First-principles data

Q: What does r2SCAN+rVV10 give for P42/nmc-phase ZrO₂ whose cation sites are 3.12% Al and whose anion sites are 1.56% H (unstressed, disorder represented by a single Zr₃₁AlO₆₃H quasirandom cell)?
A: The average effective coordination number of H is 2.8 and the mean bond length around H is 2.099 Å.

Task: estimate the r2SCAN+rVV10 result for Pca2₁ HfO₂ with 6.25% La on cation sites and 3.12% H on anion sites (unstressed, disorder represented by a single Hf₃₀La₂O₆₂H₂ quasirandom cell).
Answer: average effective coordination number of H 2.8 and mean bond length around H 2.086 Å

Q: What does r2SCAN+rVV10 give for P42/nmc-phase ZrO₂ whose cation sites are 3.12% La and whose anion sites are 1.56% H (unstressed, disorder represented by a single Zr₃₁LaO₆₃H quasirandom cell)?
A: The average effective coordination number of H is 2.9 and the mean bond length around H is 2.198 Å.